- reaction Ti(N(CH3)2)2Cl* → Ti(N(CH3)2)Cl* + N(CH3)2* on Si-terminated C49-TiSi2(021) (axes a < c < b): RPBE//rev-vdW-DF2 activation barrier from the adsorbed reactant 0.02 eV
- surface step SiH3OC(CH3)(CHC(CH3)(O))* → SiH2OC(CH3)(CHC(CH3)(O))* + H* on the Rh(211) surface: RPBE//rev-vdW-DF2 (remark: a lower, chelated state may have been missed; it probably has a faster way to split; the saddle is mainly another motion than the bond's breaking) activation barrier from the adsorbed reactant 0.19 eV
- SiH3CH2CHCH2* → CH2CHCH2* + SiH3* on Ni-terminated δ-Ni2Si(100) (b < a < c): r2SCAN+rVV10//rev-vdW-DF2 (remark: the same calculation in rev-vdW-DF2 missed its lab check; the barrier may be too low, as DFT didn't follow the whole path; it probably has a faster way to split) activation barrier from the adsorbed reactant 1.18 eV, energy of the transition state relative to the gas-phase reactant -2.00 eV
- dissociation of adsorbed CH3NC(CH2)NCH2 into adsorbed CH3NC(CH2)NCH and H on Ru(10-11): r2SCAN+rVV10//rev-vdW-DF2 (remark: the same calculation in rev-vdW-DF2 missed its lab check) activation barrier from the adsorbed reactant 0.42 eV
- the reaction cyclo[C(CH2CH3)CH2CH2CHCHCH]* → cyclo[C(CH2CH3)CH2CHCHCHCH]* + H* on Mo(321): r2SCAN+rVV10//rev-vdW-DF2 (remark: the same calculation in rev-vdW-DF2 missed its lab check) activation barrier from the adsorbed reactant 0.47 eV, energy of the transition state relative to the gas-phase reactant -2.93 eV
- dissociation of adsorbed WOCl into adsorbed WCl and O on W(110): rev-vdW-DF2 (remark: this method missed its lab check) activation barrier from the adsorbed reactant 1.02 eV
- dissociation of adsorbed CH3CH(CH3)NC(CH3)NC(CH2)CH3 into adsorbed CH3CH(CH2)NC(CH3)NC(CH2)CH3 and H on Cu(111): optB88-vdW//rev-vdW-DF2 (remark: the same calculation in rev-vdW-DF2 missed its lab check) activation barrier from the adsorbed reactant 1.43 eV
- the reaction Ta((CH3)3CNH)(NH)* → Ta((CH3)3CNH2)N* on N-terminated ε-TaN(10-11): r2SCAN+rVV10//rev-vdW-DF2 (remark: the same calculation in rev-vdW-DF2 missed its lab check) activation barrier from the adsorbed reactant 1.81 eV
- the reaction CH3NCCH* → CH3N* + CHC* on Al-terminated RuAl(100): RPBE//rev-vdW-DF2 activation barrier from the adsorbed reactant 1.24 eV
- CH2CCHCCH(a) → CHCCHCCH(a) + H(a) on CoAl(110)-Al/Co: r2SCAN+rVV10//rev-vdW-DF2 (remark: the same calculation in rev-vdW-DF2 missed its lab check; the slab's lower magnetic state isn't used) activation barrier from the adsorbed reactant 0.40 eV, energy of the transition state relative to the gas-phase reactant -4.65 eV
- the reaction CHOH* → CH* + OH* on Ni/Si-terminated NiSi(010) (axes b < a < c): rev-vdW-DF2 (remark: this method missed its lab check) activation barrier from the adsorbed reactant 0.30 eV
- cyclo[CH(CH2CH3)CH2CH2CH2CH2]* → cyclo[C(CH2CH3)CH2CH2CH2CH2]* + H* on Ir(211): RPBE//rev-vdW-DF2 (remark: the reactant is unbound in this method, so this means little) activation barrier from the adsorbed reactant 0.75 eV
- IrH(CO)3(a) → Ir(CO)3(a) + H(a) on IrAl(110)-Al/Ir: r2SCAN+rVV10//rev-vdW-DF2 (remark: the same calculation in rev-vdW-DF2 missed its lab check) activation barrier from the adsorbed reactant 0.05 eV
- the reaction Al(CH3)2Cl* → Al(CH3)2* + Cl* on Al-terminated θ-CuAl2(001) precovered with 2.2 acac per nm², 1.83 nm² cell, acac: acetylacetonate: r2SCAN+rVV10//rev-vdW-DF2 (remark: the same calculation in rev-vdW-DF2 missed its lab check on clean surfaces' barriers; the surface itself rearranges; the layer has a lower arrangement that the search missed; the saddle has no imaginary mode on a rigid slab) activation barrier from the adsorbed reactant 0.79 eV
- CH2CHCH2(a) → CH2CHCH(a) + H(a) on NiAl(110)-Al/Ni: optB88-vdW//rev-vdW-DF2 (remark: the same calculation in rev-vdW-DF2 missed its lab check) activation barrier from the adsorbed reactant 0.97 eV
- the reaction C2H6* → 2 CH3* on Si-terminated NbSi2(10-12): rev-vdW-DF2 (remark: this method missed its lab check) activation barrier from the adsorbed reactant 2.31 eV, energy of the transition state relative to the gas-phase reactant 2.08 eV
- TiBr4(a) → TiBr3(a) + Br(a) on TiN(100)-N/Ti: optB88-vdW//rev-vdW-DF2 (remark: the same calculation in rev-vdW-DF2 missed its lab check) activation barrier from the adsorbed reactant 0.96 eV, energy of the transition state relative to the gas-phase reactant -2.98 eV
- the reaction cyclo[CH2CH2CH2CH2CH2]* → cyclo[CH2CH2CH2CH2CH]* + H* on Mo/N-terminated β-Mo2N(001): optB88-vdW//rev-vdW-DF2 (remark: the same calculation in rev-vdW-DF2 missed its lab check) activation barrier from the adsorbed reactant 0.78 eV, energy of the transition state relative to the gas-phase reactant 0.05 eV
- *Ta(CH3)3Cl2 → *Ta(CH3)3Cl + *Cl on TaSi2(10-12) (Si-terminated): RPBE//rev-vdW-DF2 (remark: the reactant is unbound in this method, so this means little) activation barrier from the adsorbed reactant 0.22 eV
- dissociation of adsorbed SiCH3 into adsorbed CH3 and Si on Ni(111): RPBE//rev-vdW-DF2 activation barrier from the adsorbed reactant 1.63 eV
- the reaction Hf(NH2)I* → Hf(NH)I* + H* on Hf/N-terminated HfN(100): RPBE//rev-vdW-DF2 (remark: the program warned about an electronic state; the barrier may be too low, as DFT didn't follow the whole path) activation barrier from the adsorbed reactant 0.81 eV
- the reaction RuF4* → RuF3* + F* on Ru/Si-terminated CsCl-type RuSi(110): optB88-vdW//rev-vdW-DF2 (remark: the same calculation in rev-vdW-DF2 missed its lab check; the barrier may be too low, as DFT didn't follow the whole path; the barrier may be far too high, as the path may not begin at the reactant's lowest pose) activation barrier from the adsorbed reactant 0.92 eV
- CH2NH(ads) → CH2(ads) + NH(ads) on ZrSi2(021) (Si termination, axis order c < a < b): RPBE//rev-vdW-DF2 activation barrier from the adsorbed reactant 0.95 eV, energy of the transition state relative to the gas-phase reactant -0.21 eV
- scission of surface-bound CH3CH(CH3)NCCHNC(CH3)CH3 into surface-bound CH3CH(CH3)NCCHN and CH3CCH3 on the Co/Si termination of CoSi(100): rev-vdW-DF2 (remark: this method missed its lab check) activation barrier from the adsorbed reactant 1.30 eV, energy of the transition state relative to the gas-phase reactant -2.34 eV